wurtzite GaN with Ca on 33.3% of the cation sites and Ta on 16.7% of the cation sites, stress-free, one quasi-random Ga24Ca16Ta8N48 cell, single domain; HSE06 hybrid DFT (remark: not checked against measurements); elastic constant C11: 158 GPa; elastic constant C12: 76 GPa; elastic constant C13: 66 GPa; elastic constant C33: 84 GPa; elastic constant C44: 43 GPa
rock-salt magnesium oxide, Y replacing Mg, charge +1, no free-carrier scattering, 1e20 defects/cm³; HSE06 (partly with r2SCAN force constants) + T-matrix and Boltzmann transport (remark: the same calculation in r2SCAN missed its lab check on dopants that give free carriers; the defect's scattering is probably a little low); reduction in lattice thermal conductivity at 300 K: 26 %; Δ(1/κ) at 300 K: 6.6 m K/kW